DFT results

MgZn3O4 [Amm2], -3% uniaxial deformation along [010] | PBE | min. optical phonon freq. at Γ (imag. as negative) 56.43 cm^-1
Al4PBi2Sb [P3m1] | PBE | min. optical phonon freq. at Γ (imag. as negative) 27.44 cm^-1
Zr2FeNi3 [R-3m] | PET-OMat-S (machine-learned potential) | min. optical phonon freq. at Γ (imag. as negative) 97.33 cm^-1
BaSrTiSnO6 [Pmmm], under an applied pressure of 7.5 GPa | PBE | min. optical phonon freq. at Γ (imag. as negative) -194.8 cm^-1
orthorhombic tridymite (silica) [C2221], +1.6% uniaxial deformation along [100] | BKS (force field) | min. optical phonon freq. at Γ (imag. as negative) 32.30 cm^-1
LaIrGe3 [I4mm], under an applied pressure of 6 GPa | r²SCAN | min. optical phonon freq. at Γ (imag. as negative) 100.5 cm^-1
TaW [Cmmm], -2.4% (100) biaxial strain | PBEsol | min. optical phonon freq. at Γ (imag. as negative) 147.2 cm^-1
IrCu [P-6m2] | PBE | min. optical phonon freq. at Γ (imag. as negative) 97.79 cm^-1